DFT results

Q: What does PBEsol+SOC give for V2Pt3 (I4/mmm) (remark: doubtful: it includes the strain energy of another functional's geometry)?
A: The formation energy is -0.5 eV/atom.

Task: estimate the MVS result for RbAu2PSe4 (I222) (+1.5% biaxial strain in the (001) plane).
Answer: mean electron effective mass 0.87 m_e

Q: What does PBEsol give for Ag2Al2S3Te (C2) (+1.6% uniaxial strain along [001], other dimensions held)?
A: The theoretical smallest direct gap is 1.418 eV.

Q: What does PET-OMAD-S (machine-learned potential) give for AgBiTe2 (P4/mmm)?
A: The energy relative to the R3m structure is -80.22 meV/atom.

Task: estimate the LDA result for Au7Li (I4/mmm) (on the lattice of Au7Cu) (remark: doubtful).
Answer: density of states within about 0.2 eV of the Fermi level 0.267 states/eV per atom

Q: What does BEEF-vdW give for CrB-type YGe (Cmcm)?
A: The volume is 23 Å³/atom.

Task: estimate the TPSS result for Ba2MoO5 (I4mm).
Answer: mean electron effective mass 3.31 m_e

Task: estimate the PBEsol result for r-TiAl2.
Answer: formation energy -0.4 eV/atom

Q: What does PBEsol give for Nb2Fe2In (P4/mbm)?
A: The density is 9.164 g/cm³, the mean distance to the nearest neighbour is 2.589 Å, the lattice constant a is 7.066 Å, the lattice constant c is 2.993 Å and the mean distance from the Nb site to its 6 nearest neighbours is 2.562 Å.

Q: What does PBEsol give for Ge2N2O (Imm2) (-1% biaxial strain in the (100) plane)?
A: The mean electron effective mass is 0.33 m_e.

Task: estimate the PBEsol result for B4P3As (I-42m) (-2% uniaxial strain along [001]) (remark: without LO-TO splitting).
Answer: highest zone-center phonon frequency 814 cm-1

Q: What does PBEsol give for RbYO2 (R-3m) (+3.38% shear strain between [11-20] and [1-100])?
A: The mean distance to the nearest neighbour is 2.426 Å, the shortest distance from O to its first shell of neighbours is 2.279 Å and the longest distance from O to its first shell of neighbours is 2.321 Å.